Within r²SCAN, wurtzite AlN with Mg on 8.33% of the cation sites and Ti on 8.33% of the cation sites (stress-free, one quasi-random Al40Mg4Ti4N48 cell) (remark: the same calculation in r2SCAN+rVV10 missed its lab check) is found to have a kt² of 9.4 %. a Si dangling bond (backed by three Si) near the interface of ZrO2/SiO2 on Si(001) (0.6 Å into the Si from interface 1, the upper (001) face of Si against SiO2) was studied in HSE (remark: one site in one model; this method failed its lab check), where its E<sub>t</sub> − E<sub>v</sub> (+1/0), Si equals 0.00 eV, its E<sub>c</sub> − E(+1/0), Si equals 1.13 eV, its +1/0 CTL referenced to the VBM of amorphous SiO<sub>2</sub> equals 3.96 eV, its (+1/0) charge transition level below the CBM of amorphous SiO<sub>2</sub> equals 3.51 eV, its +1/0 CTL referenced to the VBM of amorphous ZrO<sub>2</sub> equals 3.09 eV and its (+1/0) charge transition level below the CBM of amorphous ZrO<sub>2</sub> equals 1.97 eV. Within harmonic transition-state theory on optB88-vdW//rev-vdW-DF2, the cleavage of adsorbed CH<sub>3</sub>N into adsorbed CH<sub>2</sub>N and one H adatom on the Si-terminated (021) face of TiSi<sub>2</sub> in the C49 structure (lattice constants ordered a < c < b) (remark: the same calculation in rev-vdW-DF2 missed its lab check on barriers) is found to have a log10 of the rate constant of the forward reaction in s⁻¹ at 200 °C of 3.7, a log10 of the rate constant of the forward reaction in s⁻¹ at 300 °C of 5.2, a log10 of the rate constant of the forward reaction in s⁻¹ at 400 °C of 6.3 and a log₁₀(k_−1/s⁻¹), reverse step, per site with θ = 1 for each reacting adsorbate, T = 300 °C of 7.1. A Mn substitutional on Zr (Mn<sub>Zr</sub>) in m-zirconia (in its lowest form at each charge) was studied in r²SCAN (remark: the supercell may bias an open shell's anisotropy; not checked against measurements), where its slope of defect formation energy vs. (001) biaxial tensile strain, charge state -1, Fermi level at VBM equals 26 meV/% and its strain derivative of the defect formation energy under uniaxial tension along [100], charge state -1, Fermi level at the VBM equals -35 meV/%. hexafluoroacetylacetone (enol) adsorbed on bare NiAl(110) (coverage 1.08 per nm², intact) was studied in vdW-DF2 (remark: the same calculation in r2SCAN+rVV10 missed its lab check), where its E<sub>slab</sub>+ads − E<sub>slab</sub> − E<sub>ads</sub>,free equals -0.47 eV. an adlayer of NH3 on Rh(211) (1.07 nm² cell) was studied in optB88-vdW//rev-vdW-DF2 (remark: at best metastable in rev-vdW-DF2), where its average E<sub>ads</sub> at 8.4 adsorbates/nm², negative for exothermic adsorption equals -0.64 eV and its average E<sub>ads</sub> at 9.4 adsorbates/nm², negative for exothermic adsorption equals -0.54 eV. the reaction Ir(EtCp)(chd)* → Ir(EtCp)* + chd* on Ir(111) precovered with 1.2 (EtCp) per nm² (1.61 nm² cell, chd: 1,3-cyclohexadiene) was studied in harmonic transition-state theory on r2SCAN+rVV10//rev-vdW-DF2 (remark: the same calculation in rev-vdW-DF2 missed its lab check on clean surfaces' barriers; may be too fast, as any rise to the separated fragments isn't counted), where its log10 of the rate constant of the forward reaction in s⁻¹ at 200 °C equals -18.5, its log10 of the rate constant of the forward reaction in s⁻¹ at 300 °C equals -13.3, its log10 of the rate constant of the forward reaction in s⁻¹ at 400 °C equals -9.6 and its log₁₀ of the reaction probability per gas-surface collision at 300 °C, without blocking by the layer equals -19.5. rhombohedral praseodymium aluminate was studied in HSE06 on r2SCAN+rVV10 geometries (remark: 4f levels left out), where its calculated electronic band gap equals 5.31 eV. The band of the Mo-Cl stretch of Cl bonded to Mo (mixed with the motion of the slab's own bonds; one mode per cell) at the reacting site after the step Si-H* + MoO2Cl2 → Si-MoO2Cl* + HCl on Si(110) slab with a single H atom adsorbed on every top-layer atom (1.3 nm² cell) was studied in rev-vdW-DF2 (remark: not checked against measurements; the product may have lower forms), where its infrared band strength per cell for out-of-plane polarisation equals 9.2 km/mol. Within HSE06 ΔSCF on r2SCAN geometries, an O atom (of a hydroxyl; neighbours Ga at 1.83 Å (which has 4 O), Ga at 1.93 Å (5 O); H at 1.019 Å; 1.02 Å from the defect) at interstitial H (charge -1; as a hydroxyl; nearest metals Ga at 2.2 Å, Ga at 2.7 Å, Ga at 3.0 Å, Ga at 3.2 Å and Ga at 3.3 Å) in am-Ga<sub>2</sub>O<sub>3</sub> (remark: a learned potential made the glass; metals trap two of the electrons, and in HSE06 such forms are almost never as stable as charge +1; includes a lasting rearrangement of the glass; without the cell's charged background, about 0.2 eV higher per unit of positive charge) is found to have an O 1s core-level shift (CLS) from the mean O binding energy in the pristine film of 0.78 eV. A Cu substitutional on Al (Cu<sub>Al</sub>) in rhombohedral perovskite lanthanum aluminate (in its lowest form at each charge) was studied in DD-r2SCAN (remark: rough, as the host's stress is far from linear; the supercell may bias an open shell's anisotropy; not checked against measurements), where its slope of defect formation energy vs. (001) biaxial tensile strain, charge state -1, Fermi level at VBM equals -181 meV/%, its strain derivative of the defect formation energy for uniaxial stress along [100] (tensile strain positive), charge state -1, E<sub>F</sub> at the VBM, minimum over defect orientations equals -53 meV/% and its strain coefficient of the formation energy (tension positive) for uniaxial loading along [100] with free lateral relaxation, most positive over orientations, charge -1, Fermi level at E<sub>V</sub> equals -35 meV/%. The Zn–H complex (Zn<sub>In</sub>–H<sub>i</sub>) in bixbyite indium oxide [Ia-3] (charge +1, spin 1/2, on the In site with 6 O at a mean 2.19 Å, about C1 symmetry, nucleus: In with 6 O at 2.15 to 2.26 Å, 2.26 Å from the atom with the most spin) was studied in DD-PBE0 on HSE06 geometries (remark: the isotropic part lacks core polarization), where its Fermi contact hyperfine parameter a of ¹¹⁵In equals -57.9 MHz and its axial component of the ¹¹⁵In hyperfine tensor, (A∥ − a<sub>iso</sub>)/2 equals -1.88 MHz. Within rev-vdW-DF2, C2 on Ni/Si-terminated NiSi(111) with 13.0 preadsorbed Si atoms per nm² (1.16 nm² cell) (remark: this method missed its lab check on clean surfaces; the surface itself rearranges) is found to have a formation energy w.r.t. CH<sub>4</sub>(g) + H<sub>2</sub>(g) of 4.21 eV and an E<sub>ads</sub> − E<sub>ads</sub>(clean surface), positive if weaker of 0.63 eV. Within r2SCAN+rVV10//rev-vdW-DF2, transfer of CO from adsorbed W(CO) to the W(110) surface, leaving a W adatom (remark: the same calculation in rev-vdW-DF2 missed its lab check) is found to have a barrier height from the adsorbed reactant to the transition state of 0.18 eV. Within LAK on r2SCAN geometries, an O atom (bonded to 1 In, 1 Ga and 1 Zn; 3.92 Å from the defect) at interstitial H (charge -1; as H on metal; nearest metals Zn at 1.8 Å, In at 1.8 Å, Ga at 2.6 Å, Zn at 2.9 Å and Zn at 3.0 Å) in amorphous 1:3:2 indium-gallium-zinc oxide (remark: such values missed their lab check; a learned potential made the glass; usually not the lowest form at this charge; the sign means little, as η is near 1) is found to have a ¹⁷O quadrupolar coupling constant C_Q of -3.99 MHz. The reaction Si-H + H2O → Si-OH + H2 of one molecule with one Si-H bond in hydrogenated amorphous silicon carbonitride (SiCN:H) with 21% H (modelled as Si46N32C26H28) (at one 1.48 Å bond picked as typical, with the attacked Si bonded to 1 H, 1 N and 2 C, and the leaving H to 1 Si) was studied in r2SCAN+rVV10 (remark: the glass is a bond-switching model; this glass's gap and easiest reactions may be those of defects), where its zero-point energy correction to the pre-reaction complex energy (relative to the free gas and the empty glass) equals 0.07 eV, its ZPE of the transition state minus that of the free gas and the empty glass equals -0.02 eV and its ZPE correction to the reaction energy (relative to the free gas and the empty glass, by-product removed to the gas phase) equals -0.15 eV.